First-principles data

| formula | system | method | remark | result |
|---|---|---|---|---|
| surface dissociation step SiClN(CH₃)₂* + * → SiN(CH₃)₂* + Cl* on Co/Si-terminated CoSi(100) | - | RPBE//rev-vdW-DF2 | not checked against measurements | reaction energy (each species adsorbed separately) 0.37 eV |
| the reaction SiClI3* → SiClI2* + I* on Si-terminated NiSi2(111) | - | optB88-vdW//rev-vdW-DF2 | not checked against measurements | reaction energy (each species adsorbed separately) -1.27 eV |
| reaction Si(CH3)2(OC(CF3)(CHC(CF3)(O)))* → hfac* + Si(CH3)2* on Ru(0001) | hfac: hexafluoroacetylacetonate | RPBE//rev-vdW-DF2 | not checked against measurements | reaction energy (each species adsorbed separately) -0.11 eV |
| the reaction NH* → H* + N* on Rh(111) precovered with 13.9 F per nm² | 1.01 nm² cell | rev-vdW-DF2 | not checked against measurements; an adsorbed atom has sunk below the surface | reaction energy (each species adsorbed separately) 1.22 eV |
| amorphous Ta₂O₅ with 4.7 OH per 100 Å² of surface | reaction [C6H5N]H* + Hf(NMe2)4 → [C6H5N]Hf(NMe2)3* + HNMe2 (Hf(NMe2)4 = tetrakis(dimethylamido)hafnium) at a full inhibitor layer of aniline (bound by aniline + OH* → C6H6N* + H2O; 3.9 per nm²), 1.27 nm² of surface per supercell | HSE06-D3(BJ)//r2SCAN+rVV10 | not checked against measurements; one patch of a glass that a learned potential made; the slab has a lower form | reaction energy (from the separated reactants to the separated products) 0.32 eV |
| the reaction Al(CH2CHCH2)(CH3)* → Al(CH2CHCH2)* + CH3* on Al/Ir-terminated IrAl(110) | - | RPBE//rev-vdW-DF2 | this method puts whole depositions too far uphill | reaction energy (each species adsorbed separately) 0.56 eV |
| reaction Ni(Cp)* + H* → Ni* + CpH* on Al/Ni-terminated NiAl(110) | - | r2SCAN+rVV10//rev-vdW-DF2 | this method puts whole depositions too far uphill | reaction energy (each species adsorbed separately) 1.86 eV |
| loss of one H atom from adsorbed CH₃C(CH₃)OH to the W(110) surface, leaving CH₃C(CH₃)O* and H* | - | optB88-vdW//rev-vdW-DF2 | not checked against measurements | reaction energy (each species adsorbed separately) -1.31 eV |
| amorphous Si₃N₄ with surface densities of 4.3 NH₂ and 4.3 NH per nm² | reaction N-H* + Ru(tmm)(CO)3 → N-Ru(CO)3(tmm·H)* (Ru(tmm)(CO)3 = tricarbonyl(trimethylenemethane)ruthenium) at a full inhibitor layer of hexafluoroacetylacetone (enol) (bound by Hhfac + NH2* → C5HO2F6* + NH3; 1.7 per nm²), 1.16 nm² of surface per supercell | HSE06-D3(BJ)//r2SCAN+rVV10 | not checked against measurements; its edge-sharing tetrahedra may be unusually reactive; one patch of a glass that a learned potential made; the slab has a lower form | reaction energy (from the separated reactants to the adsorbed products) 1.20 eV |
| carbon-depositing step COH* → OH* + C* on silicon-terminated Mo₃Si(110) | - | rev-vdW-DF2 | not checked against measurements | reaction energy (each species adsorbed separately) -0.41 eV |
| reaction Co(iPr-amd)* → Co* + iPr-amd* on Si-terminated CoSi2(111) | iPr-amd: N,N'-diisopropylacetamidinate | rev-vdW-DF2 | this method puts whole depositions too far uphill | reaction energy (each species adsorbed separately) 0.33 eV |
| hydroxylated (010) surface of β-Ga₂O₃ with terminal and bridging OH densities of 5.8 and 5.8 nm⁻², respectively | reaction O-GaMe2* + O → O-GaMe(CH2)* + OH (hydrogen abstraction by a radical; following O-H* + GaMe3 → O-GaMe2* + CH4; the grafted Ga is bonded to one O and one OH of the surface), slab model with a 1.37 nm² lateral cell | RPBE//r2SCAN+rVV10 | not checked against measurements; its electronic state is in doubt | reaction energy (from the separated reactants to the adsorbed products, before desorption) -0.70 eV; desorption energy of the gaseous product 0.38 eV |
| reaction O2* → 2 O* on Ni/Si-terminated NiSi(010) (axes b < a < c) | - | rev-vdW-DF2 | not checked against measurements | reaction energy (each species adsorbed separately) -4.03 eV |
| loss of one H atom from adsorbed CH₃C(CH₂)CH₂ to the Mo(110) surface, leaving CH₃C(CH)CH₂* and H* | - | r2SCAN+rVV10//rev-vdW-DF2 | not checked against measurements | reaction energy (each species adsorbed separately) -0.41 eV |
| native oxide of Co metal (wurtzite CoO(0001) model, 5.7 bridging OH groups per nm²) | reaction C2H3O2* + H2 → AcOH + H* at a full inhibitor layer of acetic acid (bound by AcOH + OH* → C2H3O2* + H2O; 5.7 per nm²), 1.40 nm² of surface per supercell | HSE06-D3(BJ)//r2SCAN+rVV10 | r2SCAN+rVV10 missed its lab check on layers' densities and losses | reaction energy (from the separated reactants to the adsorbed products) 0.57 eV; reaction energy (from the separated reactants to the separated products) 2.03 eV; desorption energy of the gaseous product 1.46 eV |
| the reaction Ru(chd)(CO)* → Ru(CO)* + chd* on Ru/Si-terminated CsCl-type RuSi(110) | chd: 1,3-cyclohexadiene | RPBE//rev-vdW-DF2 | this method puts whole depositions too far uphill | reaction energy (each species adsorbed separately) 1.20 eV |
| bare TiN(100) | reaction [C4H9S]* + MoF6 → F* + [C4H9S]MoF5* at a full inhibitor layer of butanethiol (bound by BuSH → C4H9S* + ½ H2; 5.6 per nm²), 1.78 nm² cell | rev-vdW-DF2//r2SCAN+rVV10 | not checked against measurements; other bonds change too; the reference layer relaxed to a lower form | reaction energy (from the separated reactants to the separated products) 0.66 eV |
| SiFN(CH₃)₂* decomposition to SiN(CH₃)₂* + F* on the Si termination of C49-TiSi₂(021) in the a < c < b cell setting | - | rev-vdW-DF2 | not checked against measurements | reaction energy (each species adsorbed separately) -0.07 eV |
| Cu2O(100) with 5.6 bridging OH per nm² (a model of copper's native oxide) | reaction [C5H7O2]* + Hf(NMe2)4 → NMe2* + [C5H7O2]Hf(NMe2)3* (Hf(NMe2)4 = tetrakis(dimethylamido)hafnium) at a full inhibitor layer of acetylacetone (enol) (bound by Hacac + OH* → C5H7O2* + H2O; 2.8 per nm²), 1.43 nm² cell | HSE06-D3(BJ)//r2SCAN+rVV10 | not checked against measurements; a surface atom is drawn up, over an unknown barrier; in the adsorbed product the ligand only bridges to the surface | reaction energy (from the separated reactants to the adsorbed products) 0.24 eV |
| reaction AlH* → Al* + H* on the Al/Rh-terminated RhAl(110) surface | - | RPBE//rev-vdW-DF2 | this method puts whole depositions too far uphill | reaction energy (each species adsorbed separately) 0.12 eV |
| the reaction B2* → 2 B* on Al-terminated θ-CuAl2(001) | - | rev-vdW-DF2 | not checked against measurements | reaction energy (each species adsorbed separately) 0.14 eV |
| the reaction Al(CH3)3F* + TiF3* → Al(CH3)2F* + Ti(CH3)F3* on Al-terminated γ-TiAl(110) | - | rev-vdW-DF2 | this method puts whole depositions too far uphill | reaction energy (each species adsorbed separately) -1.04 eV |
| Ir(111) with 3.9 Br per nm² on its terrace | etch step *IrBr2 + *Br → IrBr3(g) (the Ir is an adatom, and takes Br from the terrace), 1.02 nm² cell | RPBE//r2SCAN+rVV10 | not checked against measurements | reaction energy (to the adsorbed products, before desorption) 0.03 eV |
| borosilicate glass with four B to 15 Si (modelled as Si30B8O72) | reaction B-O + NH3 → B-NH2 + H-O of one molecule with one B-O bond, at one 1.37 Å bond picked for a low transition state, with the attacked B bonded to 3 O, and the leaving O to 1 B and 1 Si at an angle of 124° to the bond | r2SCAN on r2SCAN+rVV10 geometries | the same calculation in r2SCAN+rVV10 missed its lab check on reaction energies; the glass is a bond-switching model | reaction energy (from the free gas and the empty glass, negative if favourable) -0.23 eV |
| amorphous Al₂O₃ with 7.2 OH per 100 Å² of surface | reaction Hthd → thd* + H* (by O-H scission; Hthd = 2,2,6,6-tetramethyl-3,5-heptanedione (enol)), 2.22 nm² of surface per supercell | rev-vdW-DF2//r2SCAN+rVV10 | not checked against measurements; one patch of a glass that a learned potential made; the slab has a lower form | reaction energy (from the separated reactants to the adsorbed products) -0.44 eV |
| methylated amorphous SiO2 (a model of SiOCH), with 2.8 Si-CH3 and 1.4 OH per nm² | reaction O-H* + SiHCl3 → O-SiHCl2* + HCl, 1.45 nm² cell | HSE06-D3(BJ)//r2SCAN+rVV10 | not checked against measurements; one patch of a glass that a learned potential made; the slab may have a lower form | reaction energy (from the separated reactants to the adsorbed products) -0.78 eV; reaction energy (from the separated reactants to the separated products) -0.52 eV; desorption energy of the gaseous product 0.26 eV |
| bare (111) face of copper | reaction [C4H9S]* + HfCpCl3 → Cl* + [C4H9S]Hf(C5H5)Cl2 (HfCpCl3 = trichloro(cyclopentadienyl)hafnium) at a full inhibitor layer of butanethiol (bound by BuSH → C4H9S* + ½ H2; 6.1 per nm²), less one molecule per cell,, 1.48 nm² of surface per supercell | r2SCAN+rVV10 | not checked against measurements | reaction energy (from the separated reactants to the separated products) 0.71 eV |
| scission of surface-bound CH₂NH into surface-bound CH₂ and NH on Ni(111) | - | optB88-vdW//rev-vdW-DF2 | not checked against measurements | reaction energy (each species adsorbed separately) -0.47 eV |
| dissociation of adsorbed Mo(NH₂)Br₄ into adsorbed Mo(NH₂)Br₃ and Br on Mo/N-terminated β-Mo₂N(001) | - | r2SCAN+rVV10//rev-vdW-DF2 | this method puts whole depositions too far uphill; may include the slab's own magnetism | reaction energy (each species adsorbed separately) -0.99 eV |
| Nb(110) with a terrace F coverage of 3.3 nm⁻² | etch step *NbOF + *F → NbOF2(g) (the Nb is an adatom, and takes F from the terrace), periodic surface cell, 1.23 nm² in area | RPBE//r2SCAN+rVV10 | not checked against measurements; its electronic state is in doubt; the product is barely a minimum | reaction energy (to the adsorbed products, before desorption) 0.33 eV |
| elementary step cyclo[C(CH₃)(SiCl₂)CHCHCHCH]* → cyclo[C(CH₃)(SiCl)CHCHCHCH]* + Cl* on ScSi(010) (Sc/Si termination, lattice parameters c < a < b) | - | r2SCAN+rVV10//rev-vdW-DF2 | not checked against measurements; the program warned about an electronic state | reaction energy (each species adsorbed separately) 0.18 eV |
| amorphous phase of GeO₂ | reaction Ge-O + HF → Ge-F + H-O of one molecule with one Ge-O bond, attack at the Ge of one GeO4 unit, 1.75 Å bond taken as typical, leaving O shared by 2 Ge with a bridging angle of 132° | r2SCAN on r2SCAN+rVV10 geometries | the same calculation in r2SCAN+rVV10 missed its lab check on reaction energies; a learned potential made the glass; the attacked bond doesn't fully break | reaction energy (from the free gas and the empty glass, negative if favourable) -0.11 eV |